Crystal  Space group  Case  Theory  Remark  Energy of formation [eV/atom]
SnGe3Se2S2  Pm  2 + 2 superlattice  PBEsol  -  -0.29
Zn3SSe2  I-4m2  -  WC  doubtful: it includes the strain energy of another functional's geometry  -0.72